When orthorhombic Mg1 Mn2 O7 Sr3 (Pmm2, orthorhombic) is calculated with r2SCAN+U, the shear modulus is 61.5 GPa, the Young's modulus is 158 GPa, the Poisson ratio is 0.28, the density is 4.97 g/cm³, the hydrostatic bulk modulus is 121 GPa and the universal anisotropy index is 0.98.
When monoclinic O5 Sn2 W1 (P21/c, monoclinic) is calculated with r2SCAN+rVV10, the shear modulus is 17.8 GPa, the Young's modulus is 45.4 GPa, the Poisson ratio is 0.27, the density is 6.36 g/cm³, the hydrostatic bulk modulus is 29.6 GPa and the universal anisotropy index is 3.5.
We ran r2SCAN on Sm2Cu2In (P4/mbm) and found that its shear modulus is 27.2 GPa, its Young's modulus is 72.7 GPa, its Poisson ratio is 0.33, its density is 8.19 g/cm³, its hydrostatic bulk modulus is 73.1 GPa and its universal anisotropy index is 0.56.
When Mn6SiB2 (Immm) is calculated with r2SCAN, the shear modulus is 119 GPa, the Young's modulus is 280 GPa, the Poisson ratio is 0.18, the density is 6.69 g/cm³, the hydrostatic bulk modulus is 143 GPa and the universal anisotropy index is 0.36.
When double perovskite Ca2GaTaO6 is calculated with r2SCAN, the shear modulus is 97.2 GPa, the Young's modulus is 248 GPa, the Poisson ratio is 0.28, the density is 6.18 g/cm³, the hydrostatic bulk modulus is 185 GPa and the universal anisotropy index is 0.08.
We ran r2SCAN on orthorhombic Au1 Cu1 In2 S4 (Fmm2, orthorhombic) and found that its shear modulus is 18.8 GPa, its Young's modulus is 50.5 GPa, its Poisson ratio is 0.34, its density is 5.62 g/cm³, its hydrostatic bulk modulus is 52.1 GPa and its universal anisotropy index is 2.1.
We ran r2SCAN on tetragonal C1 In1 Ru1 Sc2 (P4/mmm, tetragonal) and found that its shear modulus is 75.4 GPa, its Young's modulus is 191 GPa, its Poisson ratio is 0.27, its density is 6.35 g/cm³, its hydrostatic bulk modulus is 131 GPa and its universal anisotropy index is 0.72.
We ran r2SCAN on WMnNi2 (I4/mmm) and found that its shear modulus is 105 GPa, its Young's modulus is 272 GPa, its Poisson ratio is 0.29, its density is 12.2 g/cm³, its hydrostatic bulk modulus is 219 GPa and its universal anisotropy index is 1.6.